Simulation summary

- amorphous SiO<sub>2</sub> with 4.1 OH/nm², band of the Si-O stretch of OH bonded to Si (mixed with the motion of the slab's own bonds; 4 modes per cell) at the reacting site before the step O-H* + SiH3(NiPr2) → O-SiH3* + HNiPr2, 1.5 nm² cell: DFT (PBEsol) (remark: such values missed their lab check in r2SCAN+rVV10; one small patch, and a learned potential made the glass) harmonic wavenumber (intensity-weighted mean) 960 cm-1